{"compound": "Al6AsP5", "space_group": "P31m, no. 157", "method": "PBE", "mean atomic volume [A^3/atom]": 21}